Computed values

| Crystal | Symmetry | Case | Theory | Remark | Surface energy [J/m²] |
|---|---|---|---|---|---|
| Hg3Li | #194 | (20-21) slab | r2SCAN | - | 0.38 |
| Bi3Ba4O10 | #139 | (0 0 1) slab | r2SCAN | - | 0.69 |
| Ge5Te6 | #15 | (0 1 0) slab | r2SCAN | - | 0.09 |
| double perovskite RhZnLa2O6 | - | (1 0 -2) slab | r2SCAN | - | 1.33 |
| Bi3Sr7O2 | #139 | (1 1 0) slab | r²SCAN+rVV10 | - | 0.60 |
| Cs4O | #141 | (1 1 0) slab | r²SCAN+rVV10 | - | 0.07 |
| TcAg2Cl6 | #148 | (10-17) slab | r²SCAN+rVV10 | - | 0.26 |
| Fe3Ge2 | #187 | (11-23) slab | r2SCAN | - | 1.36 |
| W3Ni2N | P4132 | (100) surface, no spin | r2SCAN | - | 2.95 |
| Zn2MgS3 | #36 | (1 1 0) slab | r2SCAN | - | 0.53 |
| SrCl2·6H2O | #150 | (01-11) slab | r²SCAN+rVV10 | - | 0.27 |
| Ti6O | #163 | (2-1-12) slab | r2SCAN | - | 2.29 |
| SnAl2Cl8 | #15 | (0 0 1) slab | r²SCAN+rVV10 | - | 0.13 |
| GaAlSb2 | R3m | (11-26) surface | r²SCAN+rVV10 | - | 0.81 |
| Ag2Pd6P | #225 | (3 1 1) slab | r2SCAN | - | 1.40 |
| MoSc2O6 | #136 | (1 0 0) slab | r2SCAN | - | 0.99 |
| Zn2HgMgO4 | #121 | (1 1 2) slab | r2SCAN | - | 1.20 |
| BaCu2SnS4 | P3121 | (10-11) surface | r²SCAN+rVV10 | may be polar | 0.65 |
| NdHf2N3 | P-3m1 | (10-11) surface | r2SCAN | - | 1.84 |
| Zr4CN | #74 | (1 0 1) slab | PBEsol | - | 2.08 |
| CoTc8 | #139 | (3 0 1) slab | r2SCAN | perhaps lowered by a distortion | 2.04 |
| WHfNa2O6 | #148 | (01-12) slab | r2SCAN | may be polar | 1.38 |
| Nb3KO8 | #14 | (1 0 -2) slab | r2SCAN | - | 0.61 |
| Rh3Cu | R-3m | (10-14) surface | r2SCAN | - | 2.10 |
| InPtSc | #189 | (20-21) slab | r2SCAN | - | 1.32 |
| CdMgTeSe | #160 | (01-18) slab | r²SCAN+rVV10 | - | 0.43 |
| TbNiGa | Pnma | (210) surface, no spin | r2SCAN | - | 1.37 |
| Cu4KAs2 | #166 | (0001) slab | r²SCAN+rVV10 | - | 0.63 |
| V2TaN3 | #12 | (0 1 0) slab | r2SCAN | perhaps lowered by a distortion | 1.64 |
| Al2ZnLi3 | #141 | (1 1 6) slab | r2SCAN | - | 0.98 |
| (NO2)TaF6 | Cmmm | (010) surface | r²SCAN+rVV10 | - | 0.16 |
| Ag4Mg4Ba5 | #87 | (1 3 0) slab | r2SCAN | - | 0.48 |